Simulation summary

Calculations on InNaS2 [R3m, #160] with r²SCAN yield an effective mass of electrons of 0.53 m₀.

Calculations on SnPbZnMgTe4 [P2/m, #10] with r2SCAN+rVV10+SOC (remark: doubtful: it includes the strain energy of another functional's geometry) yield a formation energy from the elements of -0.44 eV per atom.

Calculations on NiP2O6 [C2/m, #12] (on the lattice of NiV2O6) with LC-ωPBE yield a net magnetization of 0.22 μB per atom.

Calculations on ordered Na1.5Rb0.5AgBi [Pm, #6] with r²SCAN yield an effective mass of electrons of 0.16 m₀.

With LDA, we obtain for GaNiMgSr [R3m, #160] a formation energy from the elements of -0.24 eV per atom.

With PBEsol0, we obtain for HgPdTl2I6 [C2/m, #12] a calculated Eg (direct) of 2.805 eV.

With HISS, we obtain for YScIn2N4 [P4mm] (+2% biaxial strain in the (001) plane, other dimensions held) (remark: without LO-TO splitting) an ω_max(Γ) of 659 cm⁻¹.

With HISS+SOC, we obtain for Ir7Ti [Fm-3m, #225] (-2% biaxial strain in the (001) plane) an average volume per atom of 13.6 A^3/atom.

With PBEsol, we obtain for YPd5Sb [P4/mmm] a c33 of 197.6 GPa, a c44 of 68.27 GPa, a Poisson's ratio from the Hill-averaged bulk and shear moduli of 0.345, a longitudinal wave velocity of the polycrystalline aggregate of 4.603 km s⁻¹, a speed of sound (shear waves, polycrystal) of 2.239 km s⁻¹ and an elastic-constant Debye temperature TD of 288.0 K.

With optB88-vdW, we obtain for BaIn2AgZn [I4mm] an average volume per atom of 27.2 A^3/atom.

Calculations on PbAlO3 [P-31m, #162] with PBEsol yield an average volume per atom of 15.0 A^3/atom.

Calculations on RhNaCs2I4Br2 [C2/m, #12] (on the lattice of Rb2NaRhI4Br2) with PBEsol yield an εs of 7.6.

Calculations on Sn2Au2Sr [I4/mmm, #139] with WC yield an average volume per atom of 25.0 A^3/atom.

Calculations on Ag3CuPd2Sn2 [Amm2] with SevenNet-0 (machine-learned potential) yield a formation energy from the elements of -0.18 eV per atom.

With r²SCAN, we obtain for HgNa2GeTeSSe2 [P1, #1] an average volume per atom of 27.4 A^3/atom.

Calculations on Hg3Cd4S6Se [R3m, #160] (at 4 GPa) with PET-MAD-S 1.6+D3(BJ) (machine-learned potential) (remark: without LO-TO splitting) yield an ω_max(Γ) of 322 cm⁻¹.